DFT results

compound	symmetry	case	functional	remark	result
magnesium zinc oxide Mg₂ZnO₃	P-6m2	-1% isotropic strain within the (0001) plane	DFT (PBEsol)	without LO-TO splitting	highest optical phonon frequency at Γ 572 cm^-1
zirconium niobium nitride ZrNbN₂	Pmmn	-	PET-MAD-S 1.6 (machine-learned potential)	-	lowest Γ-point phonon frequency excluding acoustic modes (imaginary reported as negative) -199.5 cm^-1
Ta-Pt-Al compound TaPtAl	Imma	-	HSEsol	without LO-TO splitting	highest optical phonon frequency at Γ 529 cm^-1
BeCdSeTe	Pmm2	+1.5% [001] uniaxial strain	DFT (PBEsol)	-	lowest Γ-point phonon frequency excluding acoustic modes (imaginary reported as negative) 64.16 cm^-1